| Compound | Space group | Case | Functional | Remark | Result |
|---|---|---|---|---|---|
| diamond cubic silicon | - | substitutional nitrogen (NSi), N↑ − N↓ equivalent to 0 μB at q = +1 and 1 μB at q = 0 | DD-r2SCAN | other motions may carry the capture; the carrier changes its orbital on the way; such barriers missed their lab check, and real ones can be far lower | nonradiative electron capture barrier in the Marcus approximation, charge state +1 before capture 0.13 eV |
| β-gallium(III) oxide | - | carbon interstitial defect (C_i), N↑ − N↓ equivalent to 1 μB at q = -1 and 0 μB at q = -2 | HSE06 | the host also self-traps holes; such barriers missed their lab check, and real ones can be far lower | activation barrier for capture of a hole at charge -2, Marcus model 1.33 eV |
| baddeleyite-type hafnia | - | ruthenium dopant on a hafnium site (RuHf), N↑ − N↓ equivalent to 2 μB at q = 0 and 1 μB at q = -1 | DD-r2SCAN | the host also self-traps holes; such barriers missed their lab check, and real ones can be far lower | activation barrier for capture of a hole at charge -1, Marcus model 1.49 eV |
| beta-silicon nitride | - | nitrogen-on-silicon antisite (NSi), N↑ − N↓ equivalent to 1 μB at q = +2 and 0 μB at q = +1 | r2SCAN | a lower electronic state was found; one vibration describes it poorly; one charge would lose its carrier to a band; from an extrapolated curve; such barriers missed their lab check, and real ones can be far lower | activation barrier for capture of a hole at charge +1, Marcus model 0.34 eV |
| alpha-quartz silica | - | hafnium–vacancy defect pair (HfSi–VO), net spin moment: 0 μB for charge +2, 1 μB for charge +1, metastable defect configuration for charge +1 | DD-r2SCAN | it has rearranged away from the named sites; one charge is never the lowest (negative U); an unsure charge correction; other motions may carry the capture; one vibration describes it poorly; such barriers missed their lab check, and real ones can be far lower | nonradiative electron capture barrier in the Marcus approximation, charge state +2 before capture 0.76 eV |
| 4H-silicon carbide | - | palladium dopant on a silicon site (PdSi), at the h site of Si, total magnetic moment 1 μ_B for q = +1 and 2 μ_B for q = 0 | r2SCAN | such barriers missed their lab check, and real ones can be far lower | activation barrier for capture of a hole at charge 0, Marcus model 0.20 eV |
| hexagonal gallium nitride | - | rhodium dopant on a gallium site (RhGa), N↑ − N↓ equivalent to 1 μB at q = +1 and 2 μB at q = 0 | r2SCAN | such barriers missed their lab check, and real ones can be far lower | nonradiative electron capture barrier in the Marcus approximation, charge state +1 before capture 0.28 eV; activation barrier for capture of a hole at charge 0, Marcus model 0.15 eV |
| alpha-germanium | - | substitutional copper (CuGe), N↑ − N↓ equivalent to 2 μB at q = -1 and 1 μB at q = -2 | HISS | the spin is unsure; such barriers missed their lab check, and real ones can be far lower | nonradiative electron capture barrier in the Marcus approximation, charge state -1 before capture 0.68 eV |
| sapphire (aluminum oxide) | - | rhodium interstitial defect (Rh_i), N↑ − N↓ equivalent to 2 μB at q = +1 and 1 μB at q = 0 | HSE06 | the carrier changes its orbital on the way; such barriers missed their lab check, and real ones can be far lower | nonradiative electron capture barrier in the Marcus approximation, charge state +1 before capture 0.02 eV; activation barrier for capture of a hole at charge 0, Marcus model 1.45 eV |
| monoclinic zirconium dioxide | P2_1/c | indium dopant on a zirconium site (InZr), N↑ − N↓ equivalent to 1 μB at q = 0 and 0 μB at q = -1 | HSE06 | the same atoms are lower as another defect; from an extrapolated curve; such barriers missed their lab check, and real ones can be far lower | nonradiative electron capture barrier in the Marcus approximation, charge state 0 before capture 2.08 eV |
| bixbyite indium(III) oxide | - | sulfur dopant on an oxygen site (SO), N↑ − N↓ equivalent to 1 μB at q = +1 and 0 μB at q = 0 | r2SCAN | one charge is never the lowest (negative U); from an extrapolated curve; such barriers missed their lab check, and real ones can be far lower | nonradiative electron capture barrier in the Marcus approximation, charge state +1 before capture 0.05 eV |